Calculated properties

At the AM05 level, a neutral Ge monovacancy in YbMn2Ge2 (I4/mmm) (25-atom cell, μi = μi(pure element)) (remark: doubtful: it includes the strain energy of another functional's geometry) shows a defect formation energy of 3.0 eV. According to r2SCAN meta-GGA, Zr2TiSnO8 (C222) has a me* of 3.24 m₀. At the HISS level, Mg substituting for In (next to 12 In) in YIn7 (Fm-3m) (1 in 28) shows a density of states within about 0.4 eV of the Fermi energy of 0.404 states/eV per atom. According to r2SCAN+SOC, Hf4Cu4Ge2Si2Bi3Sb (Fmm2) (remark: doubtful: it includes the strain energy of another functional's geometry) has a formation energy from the elements of -0.2 eV/atom. According to MACE-MPA-0 (machine-learned potential), Th3NpO4Se4 (I4mm) has an aggregate shear-wave velocity VS of 2.206 km/s and a Debye temperature (elastic) of 276.3 K. At the rMS-RPBEl level, a film with its surfaces parallel to the (010) planes of VMo2 (approximately 11 Å thick, {110} in cubic notation, with niobium replacing the outermost vanadium) shows a workfunction of 4.4 eV. According to HSE12s, the (110) surface of WNi3Zn2 (P4/mmm) (5.6 Å thin film) has a workfunction of 4.4 eV. According to HSE06 hybrid DFT, a neutral Co-on-Cu antisite (next to 3 Al, 2 Co, 2 Cu and 2 Ti) in Ti2CoCu3Al2 (Pm) (32-atom cell) has a density of states within about 0.4 eV of the Fermi energy of 0.446 states/eV per atom. At the r2SCAN meta-GGA level, a neutral O monovacancy (site 2 of 3) in Ruddlesden-Popper Sr3Mn2O7 (48-atom supercell) (remark: not the ground state; doubtful) shows a computed E_gap (HOMO-LUMO) of 0.000 eV. At the HSE03 level, the (11-20) surface of Ti3WAl2C2 (P3m1) (7.5 Å film) shows a workfunction of 3.4 eV. At the DFT-LDA level, the (010) surface of ScZrZn2 (Cmcm) (4.7 Å thin film) (remark: doubtful: it includes the strain energy of another functional's geometry) shows an E_surf of 1.6 J/m2. According to DFT (PBEsol), MgRhF6 (R-3) has a density of states within about 0.4 eV of the Fermi energy of 0.623 states/eV per atom, a degree of spin polarisation around EF of -58.32 % and a highest spin moment of any atom of 0.574 Bohr magnetons.